DFT results

Task: estimate the HSE06 result for CuAsSe (space group P-3m1).
Answer: bulk modulus K 66 GPa

Task: estimate the PET-OMat-S (machine-learned potential) result for CaNiSi (space group P4/nmm).
Answer: bulk modulus K 58 GPa

Q: What does LDA give for Sr2AuSb (space group Amm2)?
A: The bulk modulus K is 50 GPa.

Q: What does PBEsol give for Zn5Ga2S8 (space group I-4m2)?
A: The bulk modulus K is 64 GPa.

Task: estimate the PBEsol result for RaSnF6 (space group R-3).
Answer: bulk modulus K 33 GPa

Q: What does rVV10 give for ZrSnTi2Te8 (space group C2/m)?
A: The bulk modulus K is 32 GPa.

Q: What does HSE06 give for Ti2ZnSi (space group P4/mmm)?
A: The bulk modulus K is 125 GPa.

Task: estimate the PET-OMat-S (machine-learned potential) result for MgCdHg3S5 (space group R3m).
Answer: bulk modulus K 51 GPa

Q: What does PET-OMAD-S (machine-learned potential) give for In2GaSb3 (space group Imm2)?
A: The bulk modulus K is 45 GPa.

Q: What does SevenNet-0 (machine-learned potential) give for BaBO3 (space group P1)?
A: The bulk modulus K is 40 GPa.

Q: What does PBEsol give for Zr2MnFeRu4 (space group I4/mmm)?
A: The bulk modulus K is 208 GPa.

Task: estimate the PBEsol result for TaRh (space group P4/mmm).
Answer: bulk modulus K 262 GPa

Task: estimate the rVV10 result for Ca3CdF4Cl4 (space group Pm).
Answer: bulk modulus K 27 GPa

Task: estimate the LDA result for Hg3SSeTe (space group Imm2).
Answer: bulk modulus K 55 GPa

Q: What does PET-OMAD-S (machine-learned potential) give for A15 Nb3Pt (space group Pm-3n)?
A: The bulk modulus K is 198 GPa.

Q: What does r²SCAN give for Ag4IClBr2 (space group I-4)?
A: The bulk modulus K is 32 GPa.